According to r2SCAN+U, RbTl2WF6 (C2/m) has a total magnetic moment per atom of 0.30 Bohr magnetons per atom.
According to DFT (r2SCAN), Cr<sub>4</sub>AsP<sub>3</sub> (Pmm2, orthorhombic) has a total magnetic moment per atom of 0.00 Bohr magnetons per atom.
According to DFT (r2SCAN), Cs<sub>2</sub>FeCr(CN)<sub>6</sub> (Fm-3m, cubic) has a total magnetic moment per atom of 0.12 Bohr magnetons per atom.
At the r2SCAN+rVV10 level, Ba<sub>12</sub>PdAu<sub>5</sub> (C2/m, monoclinic) shows a total magnetic moment per atom of 0.06 Bohr magnetons per atom.
At the r2SCAN+rVV10 level, CsGdTeSe (P6<sub>3</sub>mc, hexagonal) shows a total magnetic moment per atom of 0.00 Bohr magnetons per atom.
At the DFT (r2SCAN) level, Ba<sub>4</sub>InPu<sub>3</sub>O<sub>12</sub> (Im-3m, cubic) shows a total magnetic moment per atom of 0.55 Bohr magnetons per atom.
At the DFT (r2SCAN) level, RbNa2PtF8 (P2/m) shows a total magnetic moment per atom of 0.00 Bohr magnetons per atom.
At the r2SCAN+U level, CsCaCrF6 (Imma) shows a total magnetic moment per atom of 0.00 Bohr magnetons per atom.